Interstitial Si in ferroelectric LiNbO3 (space group R3c) was studied in DD-RSH-CAM (remark: a lower state may be missing; the guest may have taken a host atom's site; this method missed its lab check), where its trap level Et − Ev (4+/2+) equals 4.78 eV and its trap depth Ec − Et (4+/2+) equals 1.51 eV.